Computed values

Formula, Symmetry, System, Functional, Remark, Result
clean Si(100)-p(2×2) with buckled dimers, -, "O atom (bonded to 2 Si of the surface) of reacted N2O (split into N2 (with no bond to the surface) and O (on Si)), adsorbed at a surface density of 0.85 × 10¹⁴ per cm²", r2SCAN+rVV10, other products may be lower, shortest bond length O-Si (to the surface) 1.62 Å; longest bond length O-Si (to the surface) 1.68 Å; height above the adsorbate-free surface's top heavy atom -0.4 Å
amorphous In-Ga-Zn oxide (In:Ga:Zn = 2:1:1), -, "In atom (neighbours O at 2.05, 2.13, 2.19, 2.24 and 2.36 Å; H at 1.91 Å; nearest metal Ga at 3.06 Å; 1.91 Å from the defect) at an O vacancy holding two H (charge 0; as two H on metals; the missing O was bonded to 3 In and 1 Zn; nearest metals In at 2.0 Å, In at 2.2 Å, In at 2.3 Å, Zn at 3.1 Å and Ga at 3.6 Å)", LAK ΔSCF on r2SCAN geometries, not checked against measurements; a learned potential made the glass, core-level In 3d binding-energy shift (relative to its element's mean in the defect-free film) 0.21 eV
CH2NH adsorbed on Si-terminated CoSi2(111), -, -, RPBE//rev-vdW-DF2, the same calculation in rev-vdW-DF2 missed its lab check on binding energies, harmonic free energy of adsorption at 10 Pa (200 °C) 0.49 eV; harmonic free energy of adsorption at 10 Pa (300 °C) 0.76 eV; harmonic free energy of adsorption at 10 Pa (400 °C) 1.03 eV
bare monoclinic-phase HfO2 (-111) substrate, -, "O atom (bonded to H and C, and to Hf of the surface; donating an H bond to O) of intact adsorbed MeOH, adsorbed at a surface density of 0.76 × 10¹⁴ per cm²", r2SCAN ΔSCF on r2SCAN+rVV10 geometries, not checked against measurements, core-level O 1s binding-energy shift (relative to O bonded to H and C in gaseous MeOH) -1.21 eV; initial-state part of the O 1s shift (relative to O bonded to H and C in gaseous MeOH) 1.15 eV; final-state (screening) part of the O 1s shift (relative to O bonded to H and C in gaseous MeOH) -2.36 eV
gas-phase DEA pathway from ZrCl(NH2) to the fragment anion NH2⁻ and its neutral counterpart ZrCl, -, -, PBE0-D3(BJ)//ωB97X-D3(BJ), not checked against measurements; a ground state's spin is unsure, thermochemical threshold energy at 0 K 3.80 eV
amorphous In-Ga oxide (In:Ga = 1:2), -, "O atom (bonded to 1 In and 2 Ga; 2.81 Å from the defect) at interstitial H (charge -1; as a hydroxyl; nearest metals Ga at 2.4 Å, In at 2.5 Å, In at 2.8 Å, Ga at 2.9 Å and Ga at 3.0 Å)", r2SCAN, "such values missed their lab check; a learned potential made the glass; it may ionize in a larger cell; metals trap two of the electrons, and in HSE06 such forms are almost never as stable as charge +1", quadrupole coupling C_Q of ¹⁷O 5.18 MHz; field-gradient asymmetry η 0.74
[TiO(H3SiO4)(OH)2]⁻(aq), -, "tetrahedral, singlet, ligand bound by 1 O, protonated at O ×3; ligand, in any protonation state: silicate", B3LYP-D4/C-PCM with no outer waters, -, bond length from Ti to the ligand's O 1.898 Å; bond length from Ti to oxo 1.685 Å; shortest bond length from Ti to hydroxide 1.869 Å; longest bond length from Ti to hydroxide 1.882 Å
clean Si(001)-2×1, -, "reaction GeH4(g) → GeH3* + H* (dissociative adsorption; GeH3 goes to the Ga atom and H to the Si atom) at the two atoms of one dimer (bare Si and bare Ga), 2.36 nm² cell", transition-state theory on rev-vdW-DF2//r2SCAN+rVV10, r2SCAN+rVV10 missed its lab check on barriers, "log10 of the rate of crossing the barrier in s⁻¹ (from the gas at 1 Torr, per free site, 400 °C) 2.8; log10 of the rate of crossing the barrier in s⁻¹ (from the gas at 1 Torr, per free site, 600 °C) 3.1; log10 of the rate of crossing the barrier in s⁻¹ (from the gas at 1 Torr, per free site, 800 °C) 3.4; log10 of the rate of crossing the barrier in s⁻¹ (from the gas at 1 Torr, per free site, 1000 °C) 3.6; log10 of the rate constant of crossing the barrier in s⁻¹ (from the adsorbed state, 400 °C) 9.9; log10 of the rate constant of crossing the barrier in s⁻¹ (from the adsorbed state, 600 °C) 10.6"
gas-phase reaction Cu(acac)(N2) → Cu(acac) + N2, -, acac: acetylacetonato, ωB97M(2)//PBE0-D3(BJ), this method missed its lab check, bond dissociation enthalpy at 298 K 88.3 kJ/mol
interstitial F in amorphous In-Zn-O with an In/Zn atomic ratio of 2/1, -, "mean over sites, Fermi level at the conduction band minimum, against ½F2", DD-PBE0, a learned potential made the glass; not checked against measurements, formation energy (charge -1) -3.10 eV
the aqueous cleavage of the Si-O bond of SiH(SiH3)2-OH (a cluster model of silicon) by H3PO4, -, "3 further explicit waters, etchant at 1 mol/L, direct path with no adduct", B3LYP-D4/C-PCM, this method missed its lab check, Gibbs energy rise at 25 °C (between the two points that set ωB97M-V's barrier) 61.6 kJ/mol
"otherwise H-covered Ge(001)-2×1, with its top layer of Si", -, "band of the wag of SiH2 bonded to two Ge (mixed with the bend of SiH bonded to Cl and two Ge; one mode per cell) at the reacting site before the step Cl* + H* → HCl(g) (with both atoms from the first of two neighbouring top atoms that aren't dimerised (SiH-Cl and SiH-H); each site atom also has an outer H), in-plane cell area of 2.6 nm²", rev-vdW-DF2, -, harmonic wavenumber 614 cm-1
gas-phase reaction [BMe2(OAc)]2 → 2 BMe2(OAc), -, -, PBE0-D3(BJ), not checked against measurements, dissociation enthalpy at 298 K 58.1 kJ/mol; reaction entropy at 298 K and 1 bar 201 J/(mol K)
Pt8In2As, P4/mmm, r2SCAN structure, r2SCAN + Boltzmann transport with a constant mean free path, this method missed its lab check, ordinary weak-field Hall coefficient at 295 K (negative if electron-like) (field along a) 6.81 ×10⁻¹⁰ m³/C; ordinary weak-field Hall coefficient at 295 K (negative if electron-like) (field along c) 9.67 ×10⁻¹⁰ m³/C; ordinary weak-field Hall coefficient at 295 K (negative if electron-like) (averaged over directions) 7.76 ×10⁻¹⁰ m³/C
amorphous In-Zn mixed oxide with a molar In-to-Zn ratio of 1:3, -, "Zn atom (neighbours O at 1.96, 1.96, 2.04 and 2.10 Å; H at 1.73 Å; nearest metal Zn at 2.85 Å; 1.73 Å from the defect) at interstitial H (charge 0; as H on metal; nearest metals Zn at 1.7 Å, Zn at 2.1 Å, Zn at 2.8 Å, Zn at 3.0 Å and Zn at 3.1 Å)", r2SCAN, a learned potential made the glass; the structure isn't a minimum in HSE06; this form is never the stable one in HSE06, net s spin on the atom (in its PAW sphere) -0.007 electrons; net p spin on the atom (in its PAW sphere) 0.017 electrons; net d spin on the atom (in its PAW sphere) 0.082 electrons
"N–Si pair (neutral atoms, isolated)", -, "lowest electronic state found, unrestricted calculation", scalar-relativistic r2SCAN, -, expectation value of S² (0.1 Å apart) 3.75; expectation value of S² (0.125 Å apart) 0.75; expectation value of S² (0.2 Å apart) 0.75; expectation value of S² (0.25 Å apart) 0.76; expectation value of S² (0.3 Å apart) 0.76; expectation value of S² (0.35 Å apart) 0.76
pristine mixed-dimer-terminated InP(001)-2×4, -, "reaction AsH2C(CH3)3(g) → AsHC(CH3)3* + H* (dissociative adsorption; AsHC(CH3)3 goes to the In atom and H to the P atom) at the two atoms of one dimer (bare In and bare P), A = 2.77 nm² per surface cell", HSE06-D3(BJ)//r2SCAN+rVV10, not checked against measurements, adsorption energy before reaction (negative if bound) -1.11 eV; reaction energy (from the separated reactants to the product) -1.28 eV
polar orthorhombic Hf0.5Zr0.5O2 (space group 29) with cation-site Y at 6.25% and compensating O vacancies on 1.56% of the O sublattice, -, "(111) layer under equibiaxial strain of -2%, one Hf15Zr15Y2O63 special quasi-random cell, domain-wall-free switching with interchange of spacer and polar sublayers", r2SCAN, not checked against measurements, "switching barrier 43.4 meV per formula unit; energy of the reversed state relative to the start, with the dopants left in place 19.6 meV per formula unit; spontaneous polarization (half the charge switched along c) 50.7 μC/cm²"
adsorbed CH2CHCHCH2O on Ru(10-11), -, -, RPBE//rev-vdW-DF2, the same calculation in rev-vdW-DF2 missed its lab check, "formation energy (against CH4(g), H2O(g) and H2(g)) 4.28 eV"
the gas-phase oxidative addition Ru(cymene) + SiH4 → RuH(cymene)(SiH3), -, cymene: p-cymene, PBE0-D3(BJ)//ωB97X-D3(BJ) (ωB97X-V for some structures), the same calculation in ωB97M-V missed its lab check on transition metals' reaction enthalpies, reaction enthalpy at 298 K -238.0 kJ/mol
NH3 adlayer on Al-terminated RuAl(100), -, in-plane cell area 1.07 nm², rev-vdW-DF2, -, work function (0.9 per nm²) 2.62 eV; mean Bader charge per adsorbate (0.9 per nm²) -0.08 e; work function (3.7 per nm²) 2.39 eV; mean Bader charge per adsorbate (3.7 per nm²) -0.21 e
the gas-phase reaction Ru(tmm)(CO)2 + Si(CH3)(OSiH3)3 → Ru(Si(OSiH3)3)(CH3)(tmm)(CO)2, -, second reactant: a molecular model of a methyl; surface modeled: a low-k organosilicate; tmm: trimethylenemethane, transition-state theory with Eckart tunneling on r2SCAN-D4//ωB97X-D3(BJ), "not checked against measurements; the pair has a much lower bound form, so the molecule may stay on the site instead", "log10 of the rate constant in cm³ molecule⁻¹ s⁻¹ (100 °C, high-pressure limit) -22.3; log10 of the rate constant in cm³ molecule⁻¹ s⁻¹ (200 °C, high-pressure limit) -21.2; log10 of the rate constant in cm³ molecule⁻¹ s⁻¹ (300 °C, high-pressure limit) -20.4; log10 of the rate constant in cm³ molecule⁻¹ s⁻¹ (400 °C, high-pressure limit) -19.9"
gas-phase dissociative ionization e⁻ + HfCl3(OMe) → HfCl3⁺ + OCH3 + 2 e⁻, -, -, r2SCAN-D4//ωB97X-D3(BJ), not checked against measurements, thermochemical threshold energy at 0 K 12.96 eV
amorphous InGaZnO_x (In/Ga/Zn molar ratio 1/3/6), -, "O atom (bonded to 1 In, 1 Ga and 1 Zn; 3.66 Å from the defect) at interstitial H (charge +1; as a hydroxyl; nearest metals Ga at 2.4 Å, In at 2.6 Å, In at 2.6 Å, Zn at 2.7 Å and Zn at 2.9 Å)", HSE06 on r2SCAN geometries, such values missed their lab check; a learned potential made the glass, quadrupole coupling C_Q of ¹⁷O 3.67 MHz
α-quartz SiO2, P3221, "B on Si's site next to B on Si's site, in its lowest form at each charge", HSE06, the pair may not be bound; not checked against measurements, "lowest principal value of the elastic dipole (positive if it expands the crystal) (charge -2, Fermi level at the valence band top) -8.5 eV; middle principal value of the elastic dipole (positive if it expands the crystal) (charge -2, Fermi level at the valence band top) -7.1 eV; highest principal value of the elastic dipole (positive if it expands the crystal) (charge -2, Fermi level at the valence band top) -3.6 eV"
gas-phase reaction cyclo[C(CH3)CH2CH2CH2CH] → cyclo[C(CH3)CHCH2CHCH] + H2, -, -, ωB97M(2)//PBE0-D3(BJ), the same calculation in ωB97M-V missed its lab check on main-group barriers, activation enthalpy at 298 K (one step) 249.1 kJ/mol
Zr(NMe2)4 adsorbed on amorphous InGaZnO4 with 6.9 OH per nm², -, 0.86 intact molecules per nm², rev-vdW-DF2//r2SCAN+rVV10, "not checked against measurements; one small patch, and a learned potential made the glass; the surface is metastable, as it has a lower form; at best metastable, as a reacted form is lower in r2SCAN+rVV10", adsorption energy (negative if bound) -2.33 eV
"dissociative attachment of a free electron to SiF2I (gas phase, products SiFI⁻ and F)", -, -, B2GP-PLYP-D3(BJ)//ωB97X-D3(BJ), not checked against measurements, thermochemical threshold energy at 0 K 3.54 eV
amorphous InGaZnO_x (In/Ga/Zn molar ratio 5/1/6), -, "O atom (bonded to 1 In and 2 Zn; 3.56 Å from the defect) at an O vacancy (charge 0; the missing O was bonded to 2 In and 1 Ga; nearest metals Ga at 1.5 Å, In at 1.8 Å, Zn at 3.2 Å, In at 3.3 Å and Zn at 3.4 Å)", r2SCAN, such values missed their lab check; a learned potential made the glass; includes a lasting rearrangement of the glass, quadrupole coupling C_Q of ¹⁷O 4.03 MHz; field-gradient asymmetry η 0.20
reaction Si3H8* → SiH3SiH2* + SiH3* on Si-terminated C54-TiSi2(111) precovered with 10.3 Cl per nm², -, in-plane cell area 1.36 nm², optB88-vdW//rev-vdW-DF2, "the same calculation in rev-vdW-DF2 missed its lab check on clean surfaces' barriers; the layer has a lower arrangement that the search missed; the saddle has no imaginary mode on a rigid slab; the surface itself rearranges; counts from the reactant's rearranged layer; the top may be too high, as its layer is in a higher form than the reactant's; may include a further rebuilding of the surface; it binds differently on the clean surface", "energy of the transition state less that on the clean surface, both relative to the gas 2.25 eV"
amorphous In-Zn mixed oxide with a molar In-to-Zn ratio of 5:1, -, "O atom (bonded to 3 In and 1 Zn; 3.88 Å from the defect) at an O vacancy holding two H (charge +2; as one H on metal and a hydroxyl; the missing O was bonded to 4 In and 1 Zn; nearest metals Zn at 2.0 Å, In at 2.3 Å, In at 2.6 Å, In at 2.7 Å and In at 2.8 Å)", r2SCAN, such values missed their lab check; a learned potential made the glass, quadrupole coupling C_Q of ¹⁷O -1.67 MHz; field-gradient asymmetry η 0.62
Ga2O3 in the amorphous phase, -, "O atom (of a hydroxyl; neighbours Ga at 1.89 Å (which has 5 O), Ga at 1.96 Å (5 O); H at 0.980 Å; 0.98 Å from the defect) at interstitial H (charge -1; as a hydroxyl; nearest metals Ga at 2.4 Å, Ga at 2.4 Å, Ga at 2.5 Å, Ga at 2.8 Å and Ga at 3.2 Å)", HSE06 on r2SCAN geometries, "such values missed their lab check; a learned potential made the glass; metals trap two of the electrons, and in HSE06 such forms are almost never as stable as charge +1; includes a lasting rearrangement of the glass", quadrupole coupling C_Q of ¹⁷O 6.92 MHz; field-gradient asymmetry η 0.50